DFT results

- PaCI (space group R$\bar{3}$m): r²SCAN+rVV10 net magnetic moment μ 0.0 μ_B/atom
- iseite (Mo$_3$Mn$_2$O$_8$): r²SCAN (remark: the magnetic order is undecided) net magnetic moment μ 0.0 μ_B/atom
- TiAuGa (space group F-43m): r²SCAN net magnetic moment μ 0.0 μ_B/atom
- NaLi2Zn3P3 (space group R3m): r²SCAN+rVV10 net magnetic moment μ 0.0 μ_B/atom